Calculated properties

crystal	symmetry	method	result
RhAu3Sn4	P-3m1	r2SCAN+rVV10	formation energy from the elements -0.24 eV/atom
cubic BaSr	Pm-3m, no. 221	r2SCAN	minimum plasma frequency over all directions 2.31 eV; largest plasma energy ħω_p along any direction 2.31 eV; rms Fermi velocity 3.11 10⁵ m/s; ρλ product 31.3 10⁻¹⁶ Ω m²; best-axis ρλ product 31.3 10⁻¹⁶ Ω m²; ρλ along the worst axis 31.3 10⁻¹⁶ Ω m²
cubic SrPtPb3	Pm-3m, no. 221	a learned potential, on a structure that the potential relaxed and DFT didn't	volume after relaxation with a machine-learning interatomic potential instead of DFT 31.53 A^3/atom; E_f (MLIP energy and geometry, not DFT-relaxed) -0.037 eV/atom; MLP-predicted formation energy with respect to competing phases for a structure relaxed by the MLP only, without DFT 408 meV per atom
Mo2CuBe3	R-3m	r2SCAN with the coupling to phonons	linear specific heat coefficient at the r2SCAN level 8.09 mJ/(mol K²)